Computed values

We ran PBEsol on HSE06 geometries on the C-Hf pair (C_Al–Hf_Al) in alpha-Al2O3 [R-3c] (charge +1, spin 1/2, about C3 symmetry, nucleus: Al with 6 O at 1.82 to 2.14 Å, 3.19 Å from the atom with the most spin, mean of 3 alike) (remark: this charge is never the stable one) and found that its ²⁷Al nuclear quadrupole coupling constant (NQCC) is 5.05 MHz and its net unpaired spin inside the atomic Voronoi polyhedron is 0.007 electrons.
We ran PBEsol on HSE06 geometries on Ga on Al's site next to interstitial H in wurtzite AlN [P63mc] (charge 0, spin 1/2, about Cs symmetry, nucleus: Al with 4 N at 1.88 to 1.90 Å, 3.97 Å from the atom with the most spin, mean of 2 alike) (remark: this charge is never the stable one) and found that its ²⁷Al nuclear quadrupole coupling constant (NQCC) is 1.74 MHz and its net unpaired spin inside the atomic Voronoi polyhedron is 0.012 electrons.